ScPtNiZn (space group F222) was studied in PBEsol+DMFT, where its largest local d moment surviving at long times in the paramagnet equals 0.041 μB, its maximum instantaneous local moment of a d shell equals 0.979 μB and its mass enhancement m*/m equals 1.096.